First-principles data

Calculations on [Ni(C₃H₄N₂)₂(OH)(H₂O)₃]⁺ dissolved in water (octahedral, triplet, ligand bound by 2 ring N, protonated at ring N ×2; ligand, in any protonation state: imidazole) with B3LYP-D4/C-PCM with no outer waters yield a shortest bond length from Ni to the ligand's ring N of 2.053 Å, a longest bond length from Ni to the ligand's ring N of 2.060 Å, a Ni–OH bond length of 2.029 angstrom, a shortest Ni–O(water) distance of 2.149 angstrom and a largest Ni–O_w bond distance of 2.226 angstrom.